Simulation summary

zinc blende gallium arsenide, O–Te defect pair (O_As–Te_As), charge +1, spin 1/2, about C1 symmetry, nucleus: Ga with 1 O at 1.97 Å, 2 As at 2.44 to 2.48 Å and 1 Te at 2.74 Å, 3.84 Å from the atom with the most spin / hybrid DFT (HSE06) (remark: this charge is never the stable one) / net spin within the atom's Voronoi cell: 0.033 electrons / s-orbital spin population in the atom's PAW sphere: 0.008 electrons / PAW-sphere p spin population of the atom: 0.009 electrons / d-projected spin magnetization within the atom's PAW sphere: 0.001 electrons
hydroxylated α-cristobalite SiO2(101) with 4.9 single silanols per nm², etch step (*O)3Si(OH) + HF(g) + H2O(g) → (*O)3SiF + H2O(g) + H2O(g) (HF replacing OH, with H2O as the proton's relay), in-plane supercell area: 1.63 nm2 / transition-state theory on RPBE//r²SCAN+rVV10 (remark: r2SCAN+rVV10 missed its lab check on barriers; a lower path may exist; this method's largest rise lies between other states) / log10(k/s⁻¹) from the adsorbed state at 25 °C: -4.2 / log10(k/s⁻¹) from the adsorbed state at 250 °C: 3.8 / log10(k/s⁻¹) from the adsorbed state at 600 °C: 8.1
reaction Co(tmeda)Cl2* + Si(CH3)3* → Co(tmeda)Cl* + SiCl(CH3)3* on Co(0001), tmeda: tetramethylethylenediamine / harmonic transition-state theory on rev-vdW-DF2 (remark: this method missed its lab check on barriers; a pose with a barely broken bond is lower; the barrier may be far too high, as the path may not begin at the reactant's lowest pose; the path may not begin at the reactant's pose; only an estimate, as no saddle converged) / log10 of the backward rate constant in site⁻¹ s⁻¹ at 300 °C and unit coverages: 3.0
amorphous In-Ga-Zn-O (In:Ga:Zn = 1:4:1), O atom (bonded to 2 In and 1 Ga; to 1 In and 2 Ga without the defect; 1.65 Å from the defect) at an O vacancy holding one H (charge +1; as H on metal; the missing O was bonded to 1 In and 2 Ga; nearest metals Ga at 2.0 Å, In at 2.1 Å, Ga at 2.2 Å, Ga at 3.1 Å and In at 3.6 Å) / LAK on r²SCAN geometries (remark: such values missed their lab check; a learned potential made the glass) / oxygen-17 quadrupolar coupling C_Q: 4.99 MHz
zinc-blende ZnSe [F-43m], interstitial Fe, charge +1, 3 unpaired electrons, no free-carrier scattering, 1e20 defects/cm³ / HSE06 (partly with r²SCAN force constants) + T-matrix and Boltzmann transport (remark: the same calculation in r2SCAN missed its lab check on dopants that give free carriers; the defect's scattering is probably a little low; leaves out scattering by the defect's spin or reorientation) / average phonon-defect relaxation rate 1/τ at 0.5 THz, force-constant change only: 0.040 ns⁻¹ / average phonon-defect relaxation rate 1/τ at 1 THz, force-constant change only: 1.0 ns⁻¹ / average phonon-defect relaxation rate 1/τ at 1.5 THz, force-constant change only: 12 ns⁻¹ / average phonon-defect relaxation rate 1/τ at 2 THz, force-constant change only: 35 ns⁻¹ / average phonon-defect relaxation rate 1/τ at 3 THz, force-constant change only: 35 ns⁻¹
bare Pt(111), surface Pt atom (bonded to 9 Pt, and to C of the adsorbate; 0.2 Å above the adsorbate-free surface's top heavy atom) beside reacted SiMe3(NHSiMe3) (split into C5H16NSi2 (on Pt) and CH3 (on Pt)), coverage 0.94 per nm² / RPBE ΔSCF on r²SCAN+rVV10 geometries (remark: its lab check passed, but had no case like this; other products may be lower) / Pt 4f7/2 BE (vs. E_F, one-point calibration to experiment): 71.42 eV / Pt 4f7/2 BE shift from the substrate signal: 0.36 eV
a 3-atom Pt cluster on monolayer 1T-PtSe2, lowest form found, unreacted with the surface / DFT (PBEsol) (remark: the same calculation in r2SCAN+rVV10 missed its lab check; rests on an intact structure that is metastable against reacting with the surface; the program warned about an electronic state) / cluster binding energy per atom with respect to atoms in vacuum (> 0 if bound): 4.25 eV
gaseous YEtCl2, name: dichloro(ethyl)yttrium / G0W0@ωB97X-D3(BJ)//ωB97X-D3(BJ) (remark: not checked against measurements) / E_B of occupied level 1 (numbered from the HOMO, degenerate levels grouped): 9.1 eV / E_B of occupied level 2 (numbered from the HOMO, degenerate levels grouped): 11.4 eV / E_B of occupied level 3 (numbered from the HOMO, degenerate levels grouped): 11.6 eV / E_B of occupied level 4 (numbered from the HOMO, degenerate levels grouped): 11.8 eV / E_B of occupied level 5 (numbered from the HOMO, degenerate levels grouped): 12.4 eV / E_B of occupied level 6 (numbered from the HOMO, degenerate levels grouped): 13.1 eV
a-C:H with 36 at.% H (modeled as C96H54), reaction C=C + HBr → C(Br)-CH of one molecule with one C=C bond, at one 1.37 Å bond picked for a low product, with the attacked C bonded to 1 H and 2 C, and the double bond's other C to 3 C at angles of 108° and 127° to the bond, in the product / r²SCAN+rVV10 (remark: the glass is a bond-switching model) / distance from the attacked C to the double bond's other C: 1.61 Å / distance of the molecule's bromine atom from the attacked carbon atom: 2.01 Å / Br(molecule)–H(transferred) distance: 3.60 Å / distance from the double bond's other C to the transferred H: 1.07 Å
diffusion of the pair of substitutional Ti and a vacancy on Al sites along the Σ5 (310)[001] symmetric tilt grain boundary in CsCl-type RhAl / DFT (PBEsol) (remark: not checked against measurements) / migration barrier along [001]: 1.83 eV / migration barrier along [1-30]: 3.81 eV / lowest activation energy for migration along the boundary minus that in the bulk: -1.01 eV / migration barrier in the easiest direction minus the bulk's, plus the segregation energy: -1.82 eV
(001)-oriented polar orthorhombic ZrO2 (space group Pca2_1) between short-circuited (110)-oriented tungsten electrodes, 8 cation planes thick, bcc W strained to fit the film, abrupt single-domain model, polarization counted from cubic fluorite, with 1/2 O added and 1/2 H added for each outermost cation at its top interface, polarized toward the top interface / r²SCAN+rVV10 (remark: not checked against measurements) / E_⊥ in the film (normal to the film plane, negative if opposing P): -1.3 MV/cm
reaction H2* → 2 H* on Si-terminated PtSi(011) (axes b < a < c) precovered with 12.7 Pt per nm², periodic surface cell of 1.58 square nanometres / harmonic transition-state theory on RPBE//rev-vdW-DF2 (remark: the surface itself rearranges; the layer rearranges into a lower form than its reference; it may split as it lands; the layer has a lower arrangement that the search missed; counts from the reactant's rearranged layer; the layer is metastable) / log10 of the rate constant of the forward reaction in s⁻¹ at 200 °C: 13.0 / log10 of the rate constant of the forward reaction in s⁻¹ at 300 °C: 13.1 / log10 of the rate constant of the forward reaction in s⁻¹ at 400 °C: 13.1